First-principles data

r2SCAN+rVV10 run on Mg1 Mo1 O6 Te1 (space group P2_12_12, No. 18) finished: bulk modulus = 68 GPa
r²SCAN run on Cu1 Ga1 S1 Se2 Zn1(101) surface (space group C222, No. 21) finished: ionization potential (IP) = 5.4 eV
r²SCAN run on Mo2Fe2IrPt2 (space group I4/mmm) finished: volume = 14 Å³ per atom
r2SCAN+rVV10 run on NbP (space group P63/mmc) finished: E_form = -1.1 eV per atom
r²SCAN run on ZnScO2 (space group P21/c) finished: crystal density = 4.73 g/cm^3, energy above the convex hull of competing phases = 83 meV atom⁻¹, cohesive energy = 5.53 eV per atom, DOS(EF) = 0.02 per eV per atom
HSE run on ScBN2 (space group I-42d) finished: theoretical smallest direct gap = 2.47 eV
r²SCAN run on ScAs3Se6 (space group C2/c) finished: net magnetization = 0.0 μB per atom
r2SCAN+rVV10 run on Ag2 Bi2 O3 (space group I4/mmm, No. 139) finished: net magnetization = 0.0 μB per atom
r²SCAN run on Ca2 O8 Ru3 (space group C2/m, No. 12) finished: volume = 13 Å³ per atom
r2SCAN+rVV10 run on F7 Ti1 Y1 (space group Pmmn, No. 59) finished: bulk modulus = 53 GPa
r²SCAN run on Pd2 Pt1 Zr1 (space group Cmcm, No. 63) finished: energy released on N2 uptake = 1.82 eV per molecule, relative mass taken up as N2 in the first step = 0.7 %
r²SCAN run on Ca2 Cd1 Mg3 Ni1 S7 (space group R3m, No. 160) finished: spin-spiral energy gain over the lowest collinear state = 1.7 meV per magnetic atom, turn angle per unit length of the magnetic spiral = 258 ° per nm, pitch length of the magnetic spiral = 14 Å, spin-spiral turn angle between the closest neighbors that turn, measured from collinear alignment = 83 degrees
r²SCAN run on As2 Ca1 Mn2 (space group P-3m1, No. 164) finished: volume = 22 Å³ per atom
r²SCAN run on Cr4 H10 Mn5 Tc1(110) surface (space group P4/mmm, No. 123) finished: surface energy σ = 1.4 J m⁻²
r²SCAN run on Co1 Fe7 Ta3 Zr1 (space group P3m1, No. 156) finished: maximum on-site magnetic moment = 2.61 Bohr magnetons, saturation magnetization = 1.16 T, absolute DOS spin polarization at EF = 26 %, energy of the lowest non-ferromagnetic order relative to the ferromagnetic state = 16 meV per magnetic atom
r2SCAN+rVV10 run on ZnGaPO (space group P3) finished: net magnetization = 0.0 μB per atom
r²SCAN run on Fe2 Ta1(331) surface (space group Fd-3m, No. 227) finished: workfunction = 4.0 eV
G₀W₀@r2SCAN, before the exciton run on chalcopyrite LiInSe2 finished: theoretical QP gap Eg (G₀W₀, no e–h interaction) = 3.12 eV
r2SCAN+rVV10 run on ScAs3S6 (space group P21) finished: net magnetization = 0.0 μB per atom
r2SCAN+rVV10 run on Cu1 Sb1 Ti1 (space group F-43m, No. 216) finished: maximum on-site magnetic moment = 1.19 Bohr magnetons, saturation magnetization = 0.00 T, absolute DOS spin polarization at EF = 0.00 %, energy of the lowest non-ferromagnetic order relative to the ferromagnetic state = -72.3 meV per magnetic atom
HSE06+D3 run on As2 Se3 V3 (space group P1, No. 1) finished: volume = 19 Å³ per atom
r2SCAN+rVV10 run on Cu2 Hf1 Mn1 S4 (space group R-3m, No. 166) finished: E_form = -0.9 eV per atom
r²SCAN run on SrGa2Sn3 (space group Pmn21) finished: E_form = -0.4 eV per atom
r²SCAN run on Fe2Rh (space group I4/mmm) finished: modulus of rigidity = 92 GPa, elastic modulus = 239 GPa
r2SCAN+rVV10 run on Bi1 Ga5 P4 (space group Pca2_1, No. 29) finished: net magnetization = 0.0 μB per atom
GGA-PBEsol run on Mn1 N1 Nb1(001) surface (space group P4/nmm, No. 129) finished: workfunction = 3.2 eV
a test of r2SCAN's magnetic order (no splitting calculated) run on Ba1 H6 Mn1 Ru1 (space group Cc, No. 9) (remark: not an altermagnet) finished: HSE06-calculated average altermagnetic (AM) splitting of opposite-spin bands = 0.000 eV
r2SCAN+rVV10 run on O1 Rh2 S2 (space group P-3c1, No. 165) finished: volume = 14 Å³ per atom
r²SCAN run on Mg3 O5 Sr2 (space group C2/m, No. 12) finished: E_form = -2.9 eV per atom
r2SCAN+U run on Bi17W3O33 (space group P1) (remark: the magnetic order is undecided) finished: maximum on-site magnetic moment = 0.35 Bohr magnetons, saturation magnetization = 0.01 T, energy of the lowest non-ferromagnetic order relative to the ferromagnetic state = 0.0 meV per magnetic atom
r²SCAN run on Ba1 O6 S1 Te1 (space group P2_1, No. 4) finished: E_form = -1.9 eV per atom
r2SCAN+rVV10 run on Cu5TeS4 (space group P-1) finished: net magnetization = 0.0 μB per atom